Compound & Symmetry & Case & Method & Remark & Result \\
\hline
MgCd3Cu6Ga2 & P3m1 & - & SevenNet-l3i5 (machine-learned potential) & - & isotropic shear modulus μ (Hill approximation) 23.60 GPa; Hill-averaged Young's modulus 65.75 GPa; maximum zone-centre phonon frequency ω$_{max}$ of the modelled cell 265.7 cm^-1; energy relative to the composition-weighted average of Mg$_{2}$Cu$_{3}$Ga and Cd$_{2}$Cu$_{3}$Ga in their P63/mmc forms -5.527 meV atom⁻¹; ν$_{H}$ 0.393; speed of sound (longitudinal, polycrystalline) 4.090 km s⁻¹ \\
MgZrCu$_{4}$ & No. 216 & - & optB88-vdW & - & electronic density of states near the Fermi level (within about 0.4 eV) 0.493 states/eV per atom \\
MgCdSSe(010) & No. 6 & film 14.6 angstroms in thickness & SevenNet-l3i5 (machine-learned potential) & - & specific surface energy 0.41 J m-2 \\
RbFeO6I & P312 & (11-20) surface, 10.1 Å film & r²SCAN+rVV10 & doubtful: the run may have ended in a false, metastable or unconverged electronic or spin state & net magnetic moment μ 0.44 μB per atom \\
post-perovskite MgGeO$_{3}$ & - & P replacing Mg, substitution level 1/6 & mBEEF & - & net magnetic moment of the simulation cell (spin only) 1 Bohr magnetons; max. atomic spin moment m$_{s}$ 0.374 Bohr magnetons \\
Ti$_{4}$IrRh & No. 123 & - & PET-OMAD-S (machine-learned potential) & - & isotropic shear modulus μ (Hill approximation) 74.56 GPa; Hill-averaged Young's modulus 194.4 GPa; C11 233.8 GPa; C12 149.9 GPa; C13 121.1 GPa; C33 236.7 GPa \\
TiNi2Al5 & I4/mmm & neutral Al vacancy (13-fold site), 32-atom cell & r²SCAN+rVV10 & - & electronic density of states near the Fermi level (within about 0.4 eV) 0.404 states/eV per atom \\
Ru$_{2}$Rh$_{3}$Pt$_{2}$ & No. 12 & - & vdW-DF-cx & - & formation energy 0.00 eV per atom \\
Ag$_{6}$SnSb & No. 123 & - & GGA-PBEsol & - & atomic volume 18.4 Å3/atom \\
GaAl4N5 & I-4 & - & PBEsol+D3(BJ) & doubtful & effective mass of electrons 0.37 m₀ \\
MgCu4Sn-type MgLaNi$_{4}$ & - & neutral Mg vacancy defect, pure-element reservoirs, 24-atom supercell & r²SCAN & - & ΔE$_{f}$ 0.44 eV \\
L10 NiPt & No. 123 & W replacing Pt, substitution level 1/16 & PBEsol+DMFT & - & maximum long-time d-shell magnetic moment in the paramagnetic phase 0.300 Bohr magnetons; largest instantaneous d-electron local moment 1.064 Bohr magnetons \\
CdSn4Te5 & I4/mmm & neutral Cd-on-Te antisite (next to 4 Cd and 2 Sn), 50-atom cell & r²SCAN & - & mean outward displacement of first-shell atoms from the defect site 0.143 Å; largest displacement magnitude among host-lattice atoms 0.236 Å \\
Zr4N5 & C2/m & - & PET-MAD-S 1.6 (machine-learned potential) & - & min. optical phonon freq. at Γ (imag. as negative) 121.4 cm^-1 \\
CrCo$_{3}$Te$_{4}$Br$_{4}$ & No. 1 & - & r²SCAN+rVV10 & doubtful & net magnetic moment μ 0.25 μB per atom \\
TaNbCN & P3m1 & neutral Ta vacancy (next to 3 C and 3 N), 48-atom cell, from the pure elements & GGA-PBEsol & - & ΔE$_{f}$ 3.81 eV \\